Relaxed structures from a DFT study of the reaction CoCp(CO)2* → CoCp(CO)* + CO* on Si-terminated CoSi2(111) precovered with 2.0 (Cp) per nm²

They can include metastable forms and reference structures, such as a clean host or a free molecule. Learned potentials proposed many of the starting structures, and made any amorphous part.

A slab (C15Co48H15Si96), relaxed in rev-vdW-DF2 with the first 72 atoms held:
174
Lattice="13.1029 0 0 -6.5515 11.3475 0 0 0 30" pbc="T T F"
Si 4.368 0 6
Si 10.919 0 6
Si 1.092 1.891 6
Si 7.643 1.891 6
Si -2.184 3.783 6
Si 4.368 3.783 6
Si 1.092 5.674 6
Si 7.643 5.674 6
Si -2.184 7.565 6
Si 4.368 7.565 6
Si -5.46 9.456 6
Si 1.092 9.456 6
Co 2.184 0 6.772
Co 8.735 0 6.772
Co -1.092 1.891 6.772
Co 5.46 1.891 6.772
Co 2.184 3.783 6.772
Co 8.735 3.783 6.772
Co -1.092 5.674 6.772
Co 5.459 5.674 6.772
Co -4.368 7.565 6.772
Co 2.184 7.565 6.772
Co -1.092 9.456 6.772
Co 5.459 9.456 6.772
Si 0 0 7.544
Si 6.551 0 7.544
Si 3.276 1.891 7.544
Si 9.827 1.891 7.544
Si 0 3.783 7.544
Si 6.551 3.783 7.544
Si -3.276 5.674 7.544
Si 3.276 5.674 7.544
Si 0 7.565 7.544
Si 6.551 7.565 7.544
Si -3.276 9.456 7.544
Si 3.276 9.456 7.544
Si 2.184 0 9.088
Si 8.735 0 9.088
Si -1.092 1.891 9.088
Si 5.46 1.891 9.088
Si 2.184 3.783 9.088
Si 8.735 3.783 9.088
Si -1.092 5.674 9.088
Si 5.459 5.674 9.088
Si -4.368 7.565 9.088
Si 2.184 7.565 9.088
Si -1.092 9.456 9.088
Si 5.459 9.456 9.088
Co 0 0 9.861
Co 6.551 0 9.861
Co 3.276 1.891 9.861
Co 9.827 1.891 9.861
Co 0 3.783 9.861
Co 6.551 3.783 9.861
Co -3.276 5.674 9.861
Co 3.276 5.674 9.861
Co 0 7.565 9.861
Co 6.551 7.565 9.861
Co -3.276 9.456 9.861
Co 3.276 9.456 9.861
Si 4.368 0 10.633
Si 10.919 0 10.633
Si 1.092 1.891 10.633
Si 7.643 1.891 10.633
Si -2.184 3.783 10.633
Si 4.368 3.783 10.633
Si 1.092 5.674 10.633
Si 7.643 5.674 10.633
Si -2.184 7.565 10.633
Si 4.368 7.565 10.633
Si -5.46 9.456 10.633
Si 1.092 9.456 10.633
Si 3.281 1.892 12.181
Si 9.811 1.888 12.186
Si 0.01 3.802 12.185
Si 6.551 3.778 12.172
Si -3.276 5.681 12.168
Si 3.277 5.674 12.178
Si -0.007 7.564 12.177
Si 6.548 7.564 12.184
Si -3.273 9.453 12.176
Si 3.273 9.457 12.18
Si -6.543 11.342 12.18
Si -0.005 11.343 12.176
Co 10.927 0.001 12.924
Co 1.089 1.896 12.919
Co -2.178 3.782 12.919
Co 7.647 5.674 12.945
Co 4.365 7.572 12.946
Co 1.096 9.449 12.949
Co 7.643 9.454 12.949
Co 4.367 0 12.959
Co 7.63 1.886 12.971
Co 4.37 3.78 12.955
Co 1.099 5.686 12.974
Co -2.19 7.561 12.975
Si 2.187 0.003 13.696
Si -1.09 1.896 13.701
Si 5.457 1.89 13.737
Si 2.187 3.785 13.693
Si 8.738 3.782 13.658
Si -1.096 5.674 13.686
Si 5.463 5.671 13.681
Si -4.372 7.57 13.721
Si 2.184 7.569 13.732
Si -1.09 9.453 13.678
Si 5.462 9.459 13.715
Si 2.184 11.345 13.683
Si 10.941 0.026 15.218
Si 1.068 1.902 15.212
Si -2.168 3.778 15.227
Si 4.336 7.562 15.247
Si 4.389 0.023 15.291
Si 7.579 1.891 15.32
Si 4.396 3.774 15.285
Si 1.117 5.739 15.321
Si 7.668 5.689 15.261
Si -2.264 7.576 15.324
Si 1.093 9.431 15.282
Si -5.453 9.481 15.261
Co 8.752 3.782 15.92
Co -1.089 9.456 15.941
Co 2.175 0.018 15.986
Co 8.749 0.005 15.956
Co -1.089 1.9 16.025
Co 2.176 3.789 15.969
Co -1.104 5.679 15.957
Co 5.472 5.684 15.954
Co 5.459 9.468 16.029
Co 5.401 1.898 16.128
Co 2.227 7.62 16.121
Co 8.657 7.593 16.071
Si 3.191 1.909 16.633
Si 9.823 1.902 16.632
Si -0.003 3.803 16.647
Si 6.495 7.567 16.633
Si 3.304 9.53 16.636
Si 0.002 0.02 16.69
Si 6.597 3.838 16.75
Si 3.318 5.63 16.735
Si 9.837 5.64 16.729
Si -0.069 7.564 16.771
Si -3.242 9.509 16.751
Si 0.036 11.299 16.753
C 8.398 7.621 18.142
C 5.417 1.916 18.217
C 2.326 7.688 18.205
C 3.002 6.357 18.549
C 9.195 6.366 18.498
C -3.821 8.821 18.526
C 6.24 0.669 18.567
C 6.285 3.133 18.572
C 0.842 7.533 18.553
H 4.443 1.934 18.736
H 7.439 7.653 18.702
H 2.792 8.537 18.738
H 8.6 5.549 18.935
H -4.358 9.653 19.007
H 3.977 6.433 19.055
H 0.41 8.378 19.113
H -0.85 11.242 19.139
C 7.47 1.199 19.198
C 7.496 2.553 19.198
H 5.778 3.92 19.154
C 1.954 5.57 19.225
C 0.761 6.21 19.214
C -2.78 6.867 19.309
C -2.72 8.22 19.311
H 8.277 0.56 19.561
H 8.326 3.157 19.571
H 2.115 4.559 19.603
H -0.165 5.779 19.588
H -2.069 6.203 19.796
H -1.94 8.813 19.792
